First-principles data

amorphous indium gallium zinc oxide with an atomic ratio of In:Ga:Zn = 1:1:2, O atom (of a hydroxyl; neighbours Zn at 2.03 Å (which has 4 O), Zn at 2.07 Å (4 O), In at 2.27 Å (6 O); H at 0.988 Å; 0.99 Å from the defect) at interstitial H (charge +1; as a hydroxyl; nearest metals Zn at 2.2 Å, Zn at 2.5 Å, Zn at 2.5 Å, In at 2.7 Å and Zn at 3.1 Å), 1 eV broadening, energy scale calibrated to ZnO's measured peak; LAK with a full core hole on r2SCAN geometries (remark: not checked against measurements; a learned potential made the glass); peak photoabsorption cross section in the single-peaked O K-edge spectrum 1.39 Mb
amorphous In-Ga-Zn oxide (In:Ga:Zn = 10:1:1), O atom (of a hydroxyl; neighbours In at 2.29 Å (which has 6 O), In at 2.34 Å (6 O), In at 2.43 Å (6 O); H at 0.974 Å; 0.97 Å from the defect) at interstitial H (charge +1; as a hydroxyl; nearest metals In at 2.6 Å, In at 2.7 Å, In at 2.7 Å, Ga at 2.9 Å and In at 3.0 Å), 1 eV broadening, energy scale calibrated to ZnO's measured peak; LAK with a full core hole on r2SCAN geometries (remark: not checked against measurements; a learned potential made the glass); peak photoabsorption cross section in the single-peaked O K-edge spectrum 1.84 Mb
low-density amorphous structure of InGaZnO4 at 5.24 grams per cubic centimetre, O atom (neighbours Zn at 2.01 Å (which has 4 O), Zn at 2.01 Å (4 O), In at 2.15 Å (6 O), In at 2.24 Å (6 O); 2.38 Å from the defect) at an O vacancy (charge +2; the missing O was bonded to 2 In and 1 Zn; nearest metals In at 2.0 Å, In at 2.1 Å, Zn at 2.3 Å, Ga at 3.1 Å and Zn at 3.2 Å), 1 eV broadening, energy scale calibrated to ZnO's measured peak; r2SCAN with a full core hole (remark: not checked against measurements; a learned potential made the glass; includes a lasting rearrangement of the glass); O K-edge absorption cross section at the 1st of 3 peaks 1.19 Mb; σ_abs at O K-edge peak 2 of 3 0.78 Mb; absolute height of the 3rd of 3 oxygen K-edge absorption peaks 0.53 Mb
amorphous indium-zinc oxide (1:3 In:Zn), O atom (neighbours Zn at 1.99 Å (which has 3 O), Zn at 2.02 Å (4 O), In at 2.13 Å (6 O), In at 2.30 Å (6 O)), defect-free, quenched sample 4, 1 eV broadening, energy scale calibrated to ZnO's measured peak; LAK with a full core hole on r2SCAN geometries (remark: not checked against measurements; a learned potential made the glass); O K-edge absorption cross section at the 1st of 2 peaks 1.15 Mb; σ_abs at O K-edge peak 2 of 2 0.74 Mb
amorphous indium gallium zinc oxide with an atomic ratio of In:Ga:Zn = 1:3:6, O atom (neighbours Zn at 1.92 Å (which has 4 O), Zn at 1.98 Å (4 O), In at 2.03 Å (5 O)), defect-free, quenched sample 4, rearranged to a lower form, 1 eV broadening, energy scale calibrated to ZnO's measured peak; r2SCAN with a full core hole (remark: not checked against measurements; a learned potential made the glass); O K-edge absorption cross section at the 1st of 4 peaks 0.79 Mb; σ_abs at O K-edge peak 2 of 4 0.88 Mb; absolute height of the 3rd of 4 oxygen K-edge absorption peaks 0.43 Mb; O K-edge XAS intensity at the top of peak 4 of 4 (as a cross section) 0.40 Mb
amorphous indium gallium zinc oxide with an atomic ratio of In:Ga:Zn = 5:1:6, O atom (neighbours Ga at 1.85 Å (which has 4 O), Zn at 2.03 Å (4 O), In at 2.12 Å (5 O); 3.22 Å from the defect) at an O vacancy (charge 0; the missing O was bonded to 3 In; nearest metals In at 1.3 Å, In at 2.2 Å, In at 3.0 Å, Zn at 3.3 Å and In at 3.3 Å), 1 eV broadening, energy scale calibrated to ZnO's measured peak; r2SCAN with half a core hole (remark: not checked against measurements; a learned potential made the glass; includes a lasting rearrangement of the glass); O K-edge absorption cross section at the 1st of 4 peaks 0.97 Mb; σ_abs at O K-edge peak 2 of 4 1.02 Mb; absolute height of the 3rd of 4 oxygen K-edge absorption peaks 0.87 Mb; O K-edge XAS intensity at the top of peak 4 of 4 (as a cross section) 0.47 Mb
amorphous In-Ga-Zn oxide (In:Ga:Zn = 2:1:1), O atom (neighbours Ga at 1.92 Å (which has 5 O), In at 2.02 Å (5 O), In at 2.03 Å (6 O); 3.75 Å from the defect) at an O vacancy (charge 0; the missing O was bonded to 2 In, 1 Ga and 1 Zn; nearest metals Zn at 1.4 Å, In at 2.3 Å, In at 2.4 Å, Ga at 2.4 Å and Zn at 3.5 Å), 1 eV broadening, energy scale calibrated to ZnO's measured peak; r2SCAN with a full core hole (remark: not checked against measurements; a learned potential made the glass; it may ionize in a larger cell); O K-edge absorption cross section at the 1st of 4 peaks 0.82 Mb; σ_abs at O K-edge peak 2 of 4 0.81 Mb; absolute height of the 3rd of 4 oxygen K-edge absorption peaks 0.45 Mb; O K-edge XAS intensity at the top of peak 4 of 4 (as a cross section) 0.41 Mb
amorphous indium gallium zinc oxide with an atomic ratio of In:Ga:Zn = 5:1:3, O atom (neighbours In at 2.12 Å (which has 6 O), In at 2.15 Å (5 O), In at 2.27 Å (6 O), In at 2.29 Å (6 O)), defect-free, quenched sample 4, 1 eV broadening, energy scale calibrated to ZnO's measured peak; LAK with a full core hole on r2SCAN geometries (remark: not checked against measurements; a learned potential made the glass); O K-edge absorption cross section at the 1st of 3 peaks 1.06 Mb; σ_abs at O K-edge peak 2 of 3 0.74 Mb; absolute height of the 3rd of 3 oxygen K-edge absorption peaks 0.75 Mb